Computed values

- Hg2ZnS3 (Cmc21): an optimally tuned hybrid with spin-orbit coupling computed bandgap energy 1.4 eV